CaPtAu in Imma | r2SCAN | D(EF): 0.29 per eV per atom
ErNi10Si2 in P4/nmm | r2SCAN | Vzz(Si): -3.05 ×10²¹ V/m² | electric field gradient asymmetry η at the silicon nucleus: 0.59
monoclinic Tl₄CrBr₇ in C2/m, #12 | r2SCAN+U+rVV10 | Vzz(Cr): 3.33 ×10²¹ V/m² | electric field gradient asymmetry η at the chromium nucleus: 0.12 | magnitude of e²qQ/h at the Cr site: 12.1 MHz | highest Cr NQR frequency: 6.06 MHz
monoclinic Y₂Mg₃Ni₂ in C2/m, #12 | r2SCAN | average QTAIM atomic volume of Y: 17.9 Å3 | average QTAIM atomic volume of Mg: 14.9 Å3 | average QTAIM atomic volume of Ni: 32.8 Å3
triclinic MnIn₂CrO₆ in P1, #1 | r2SCAN+U | magnitude of e²qQ/h at the Cr site: 10.9 MHz | highest Cr NQR frequency: 5.47 MHz
orthorhombic AgCuSbS₄ in Imma, #74 | r2SCAN | size of the spin moment per copper atom with spin-orbit interaction included: 0.31 μ_B
monoclinic ZrNiAl₃ in P2₁/m, #11 | r2SCAN | D(EF): 0.44 per eV per atom
orthorhombic Ce₂YN₃ in Immm, #71 | r2SCAN | real part of the dielectric constant at a wavelength of 633 nm: 8.6 | imaginary permittivity ε″ at 633 nm: 4.9
triclinic CsHg₂InBr₄ in P1, #1 | r2SCAN+rVV10 shifted to the HSE06 gap | refractive index (589 nm, 19° from c): 2.08 | refractive index at 589 nm in a direction 29° from the b axis: 2.13 | principal refractive index at 589 nm (axis close to the bc-plane normal): 2.21
hexagonal PuHSe in P6̄m2, #187 | r2SCAN | centroid of the occupied Se 4p PDOS (EF = 0): -3.04 eV
tetragonal Y₂Cu₂Ag in P4/mbm, #127 | r2SCAN | Y 4d PDOS at EF (states/eV/Y atom): 1.36 | Cu 3d PDOS at EF (states/eV/Cu atom): 0.080 | Ag 4d PDOS at EF (states/eV/Ag atom): 0.042
monoclinic CsNbOBr₄ in C2, #5 | r2SCAN+rVV10 | Vzz(Cs): 7.16 ×10²¹ V/m² | electric field gradient asymmetry η at the cesium nucleus: 0.76 | magnitude of e²qQ/h at the Cs site: 0.594 MHz | highest Cs NQR frequency: 0.119 MHz | Vzz(Nb): -11.8 ×10²¹ V/m² | electric field gradient asymmetry η at the niobium nucleus: 0.34
tetragonal BaPt₄Ga₂ in P4₂/mnm, #136 | r2SCAN | magnitude of e²qQ/h at the Ga site: 44.0 MHz | highest Ga NQR frequency: 22.3 MHz
orthorhombic Ba₃Ag₃Zn₈ in Immm, #71 | r2SCAN | average QTAIM atomic volume of Ba: 29.6 Å3 | average QTAIM atomic volume of Ag: 25.3 Å3 | average QTAIM atomic volume of Zn: 20.8 Å3
CuBrCl in Cmc21 | HSE06 | largest sphere-integrated Cu moment magnitude: 0.60 μ_B | largest sphere-integrated Br moment magnitude: 0.17 μ_B | largest sphere-integrated Cl moment magnitude: 0.13 μ_B
cubic ZnInF₃ in Pm3̄m, #221 | r2SCAN | ΔE_hull: 68 meV per atom | E_coh: 3.54 eV per atom | ρ: 5.65 g/cm3
tetragonal Mg₃Pt₄Ga in I4/mmm, #139 | r2SCAN | unscreened intraband plasma energy: 6.58 eV | minimum unscreened ħω_p over polarizations: 5.97 eV | lowest plasmon frequency: 17.72 eV | LSPR quality factor −ε′/ε″ (λ = 633 nm): 0.34 | solar absorptivity of the opaque material: 35 % | visible transmittance T_vis at a film thickness of 10 nm: 29 %
triclinic WTeSe₃Br in P1̄, #2 | r2SCAN+rVV10 | ΔEf: -0.4 eV per atom
orthorhombic Y₃Mg₂Pd₂CuAl in Amm2, #38 | r2SCAN | average QTAIM atomic volume of Y: 16.8 Å3 | average QTAIM atomic volume of Mg: 8.6 Å3 | average QTAIM atomic volume of Pd: 34.4 Å3 | average QTAIM atomic volume of Cu: 33.3 Å3 | average QTAIM atomic volume of Al: 17.9 Å3
monoclinic bismuth diselenide (BiSe₂) in C2/m, #12 | r2SCAN shifted to the HSE06 gap+SOC | computed blueshift of the absorption onset from the bandgap: 0.14 eV | optical absorption edge at 10 μm⁻¹ (direct transitions only): 1.29 eV | direct contribution to the absorption coefficient at 589 nm: 44 per μm | photovoltaic efficiency limit of a 0.5 μm film from direct optical transitions: 19.3 %
cubic HoTl in Pm3̄m, #221 | r2SCAN | density of states at the Fermi energy including spin-orbit interaction: 0.69 per eV per atom
monoclinic Ba₄PdSI₂ in P2/m, #10 | r2SCAN+rVV10 | Vzz(S): 1.01 ×10²¹ V/m² | electric field gradient asymmetry η at the sulfur nucleus: 0.45 | magnitude of e²qQ/h at the S site: 1.69 MHz | highest S NQR frequency: 0.874 MHz
cubic Ta₆AlSn in Pm3̄, #200 | r2SCAN | D(EF): 1.44 per eV per atom
monoclinic ZnHSe in C2/m, #12 | r2SCAN+rVV10 | computed direct band gap: 2.37 eV